{"formula": "Zn4Ca3", "sg": "No. 71", "xc": "BEEF-vdW", "DOS within ~0.4 eV of E_F [states/eV per atom]": 0.707}